DFT (r2SCAN) run on Mg3HfPd4 [P4/mmm], (110)-oriented surface, thickness t = 4.6 Å finished: E_surf = 1.3 J m-2
r2SCAN+D3(BJ)-ATM+SOC run on BiAsSe [Pnma], (110)-oriented surface, thickness t = 5.2 Å (remark: doubtful: it includes the strain energy of another functional's geometry) finished: E_surf = 0.4 J m-2
DFT (PBEsol) run on Hg3S2Te [Cc], (010)-oriented surface, thickness t = 6.5 Å finished: E_surf = 0.2 J m-2
MEAM (force field) run on MnCo4Ni4 [I4/mmm], (100) surface, 3.7 Å film finished: E_surf = 2.0 J m-2
r2SCAN+rVV10 run on CrMoCN [P-3m1], (11-20)-oriented surface, thickness t = 5.5 Å (remark: doubtful: it includes the strain energy of another functional's geometry) finished: E_surf = 3.1 J m-2
PET-OMAD-S (machine-learned potential) run on Nb3Au [P4/mmm], (110)-oriented surface, thickness t = 4.8 Å finished: E_surf = 1.9 J m-2
PET-OMat-S (machine-learned potential) run on Rh4CoGa5 [P4/mmm], (110) surface, 8.4 Å film finished: E_surf = 1.1 J m-2
HSE12s run on Al5Si [P-62m], (10-10)-oriented surface, thickness t = 8.4 Å (remark: doubtful: it includes the strain energy of another functional's geometry) finished: E_surf = 1.0 J m-2
DFT (r2SCAN) run on Ru2Ni [Cmcm], (001)-oriented surface, thickness t = 8.4 Å finished: E_surf = 2.5 J m-2
DFT (PBEsol) run on ZrNi2Si2 [P4/nmm], (100)-oriented surface, thickness t = 5.7 Å finished: E_surf = 2.2 J m-2
GAM run on RaPbTeO6 [P312], (11-20) surface, 5.5 Å film (remark: doubtful: it includes the strain energy of another functional's geometry) finished: E_surf = 0.7 J m-2
HSE03 run on TiTa [P4/mmm], (110)-oriented surface, thickness t = 8.2 Å (remark: doubtful: it includes the strain energy of another functional's geometry) finished: E_surf = 2.0 J m-2
DFT (r2SCAN) run on RuIr3 [P63/mmc], (10-11) surface, 9.6 Å film finished: E_surf = 2.9 J m-2
WC run on UHg2 [P6/mmm], (10-10)-oriented surface, thickness t = 13.2 Å (remark: doubtful: it includes the strain energy of another functional's geometry) finished: E_surf = 1.1 J m-2
DFT (PBEsol) run on CoPt3Ni2 [C2/m], (100) surface, 12.9 Å film finished: E_surf = 1.9 J m-2
r2SCAN+SOC run on Ta3Ag2 [I4/mmm], (110)-oriented surface, thickness t = 9.5 Å (remark: doubtful: it includes the strain energy of another functional's geometry) finished: E_surf = 2.0 J m-2
DFT (r2SCAN) run on Bi2InS4I [C2/m], (010) surface, 7.9 Å film finished: E_surf = 0.2 J m-2
hybrid DFT (HSE06) run on FrGaS2 [C2/c], (001)-oriented surface, thickness t = 10.9 Å finished: E_surf = 0.4 J m-2
hybrid DFT (HSE06) run on V2In [I4/mmm], (100) surface, 4.7 Å film (remark: doubtful: it includes the strain energy of another functional's geometry) finished: E_surf = 2.0 J m-2
DFT (LDA) run on lithium monophosphide [P21/c], (010)-oriented surface, thickness t = 12.3 Å (remark: doubtful: it includes the strain energy of another functional's geometry) finished: E_surf = 0.9 J m-2
rev-vdW-DF2 run on MgRuIn2 [Cmcm], (110)-oriented surface, thickness t = 9.7 Å (remark: doubtful: it includes the strain energy of another functional's geometry) finished: E_surf = 1.3 J m-2
HSE03 run on Co2PtTe6 [P-31m], (11-20)-oriented surface, thickness t = 13.4 Å (remark: doubtful: it includes the strain energy of another functional's geometry) finished: E_surf = 0.8 J m-2
GAM run on Ag5Ga4 [I4/mmm], (110)-oriented surface, thickness t = 7.0 Å (remark: doubtful: it includes the strain energy of another functional's geometry) finished: E_surf = 0.5 J m-2
r2SCAN+D3(BJ)+SOC run on BaPtAuBiSb [P21/m], (010) surface, 7.2 Å film (remark: doubtful: it includes the strain energy of another functional's geometry) finished: E_surf = 0.8 J m-2
DFT (PBEsol) run on FeIr2Ni8 [C2/m], (001)-oriented surface, thickness t = 10.9 Å finished: E_surf = 3.1 J m-2
DFT (LDA) run on ordered Cd0.8Hg0.2O [C2/m], (100)-oriented surface, thickness t = 9.6 Å (remark: doubtful: it includes the strain energy of another functional's geometry) finished: E_surf = 1.6 J m-2
DFT (r2SCAN) run on scandium monosilicide [Pnma], (001)-oriented surface, thickness t = 5.3 Å finished: E_surf = 1.8 J m-2
HSE03 run on CoNiSi [Pnma], (110) surface, 7.3 Å film (remark: doubtful: it includes the strain energy of another functional's geometry) finished: E_surf = 0.9 J m-2
DFT (r2SCAN) run on CaY2Au3 [P4/mmm], (101)-oriented surface, thickness t = 10.1 Å finished: E_surf = 1.2 J m-2
hybrid DFT (HSE06) run on AgCuGa4 [P4/mmm], (101)-oriented surface, thickness t = 10.2 Å (remark: doubtful: it includes the strain energy of another functional's geometry) finished: E_surf = 0.8 J m-2
PET-OMat-S (machine-learned potential) run on Ta2NbMo8 [C2/m], (001)-oriented surface, thickness t = 20.5 Å finished: E_surf = 3.1 J m-2
WC run on In6Ga2Bi [C2/m], (110) surface, 8.5 Å film (remark: doubtful: it includes the strain energy of another functional's geometry) finished: E_surf = 0.4 J m-2